DFT results

We ran r²SCAN on zirconium atom replacing aluminum at the Σ3 [1-10](112) symmetric tilt grain boundary in NiAl of CsCl type (substituting for Al 1.3 Å from the boundary plane, one solute atom per 0.80 nm²) (remark: not checked against measurements) and found that its solute segregation energy, referenced to a substitutional site in bulk NiAl (negative values favour segregation) is -0.18 eV.